1. SrRhIrP2 in P3221: r2SCAN meta-GGA computed least direct gap with spin-orbit coupling 0.36 eV
2. PbInSe2 in Cm: r2SCAN+rVV10 computed least direct gap with spin-orbit coupling 0.52 eV
3. PbBi2Nb2O9 in Cmc21: r2SCAN meta-GGA computed least direct gap with spin-orbit coupling 2.96 eV
4. Sr3ZnSb2O9 in P-3m1: r2SCAN meta-GGA computed least direct gap with spin-orbit coupling 1.65 eV
5. CsTl3(SeO3)2 in P-3: r2SCAN meta-GGA computed least direct gap with spin-orbit coupling 3.04 eV
6. Bi(IO3)3 in P21/c: r2SCAN meta-GGA computed least direct gap with spin-orbit coupling 3.12 eV
7. stolzite (PbWO4): r2SCAN meta-GGA computed least direct gap with spin-orbit coupling 3.53 eV [measured: band gap = 3.9 eV (scheelite)]
8. BaSn2F6 in C2/c: r2SCAN meta-GGA computed least direct gap with spin-orbit coupling 3.72 eV
9. NaTlZn2F6 in P4/mmm: r2SCAN meta-GGA computed least direct gap with spin-orbit coupling 4.62 eV
10. RbHg2BSe4 in I222: r2SCAN+rVV10 computed least direct gap with spin-orbit coupling 0.95 eV
11. LiSnI3 in Cmc21: r2SCAN+rVV10 computed least direct gap with spin-orbit coupling 2.31 eV
12. Na2TlBiCl6 in R3: r2SCAN+rVV10 computed least direct gap with spin-orbit coupling 2.88 eV
13. Cu2HfBr6 in R-3: r2SCAN+rVV10 computed least direct gap with spin-orbit coupling 1.95 eV
14. Al2Sn2Se5 in C2/m: r2SCAN+rVV10 computed least direct gap with spin-orbit coupling 0.82 eV
15. Na4LiReO6 in C2/m: r2SCAN meta-GGA computed least direct gap with spin-orbit coupling 2.50 eV
16. SrCaZnSbAs in Cmc21: r2SCAN+rVV10 computed least direct gap with spin-orbit coupling 0.64 eV
17. RaSn3Br8 in R-3m: r2SCAN+rVV10 computed least direct gap with spin-orbit coupling 2.38 eV
18. TlGeAsTe3 in P21/m: r2SCAN+rVV10 computed least direct gap with spin-orbit coupling 0.52 eV
19. NaTlHgS2 in C2/m: r2SCAN+rVV10 computed least direct gap with spin-orbit coupling 1.36 eV
20. KLiSb2S4 in Cmcm: r2SCAN meta-GGA computed least direct gap with spin-orbit coupling 0.35 eV
21. Na3PaSe4 in Cmmm: r2SCAN+rVV10 computed least direct gap with spin-orbit coupling 1.29 eV
22. Sr2HTeF in I-4m2: r2SCAN meta-GGA computed least direct gap with spin-orbit coupling 2.30 eV
23. K2TlRhCl6 in R-3: r2SCAN+rVV10 computed least direct gap with spin-orbit coupling 1.87 eV
24. N2H7I in Pbcn: r2SCAN+rVV10 computed least direct gap with spin-orbit coupling 3.98 eV
25. CsRb2Bi2Cl9 in P-3m1: r2SCAN+rVV10 computed least direct gap with spin-orbit coupling 2.41 eV
26. Ac2SbH3 in C2/m: r2SCAN meta-GGA computed least direct gap with spin-orbit coupling 1.30 eV
27. Ra2NCl in R-3m: r2SCAN+rVV10 computed least direct gap with spin-orbit coupling 1.05 eV
28. LiInThTe3 in Cmcm: r2SCAN+rVV10 computed least direct gap with spin-orbit coupling 1.41 eV
29. Sb2(SO4)3 in R-3: r2SCAN meta-GGA computed least direct gap with spin-orbit coupling 4.81 eV
30. KTlAg2I4 in I222: r2SCAN+rVV10 computed least direct gap with spin-orbit coupling 2.14 eV
31. SnF4 in Ccce: r2SCAN+rVV10 computed least direct gap with spin-orbit coupling 4.13 eV
32. KPaO2Se in P4mm: r2SCAN meta-GGA computed least direct gap with spin-orbit coupling 1.92 eV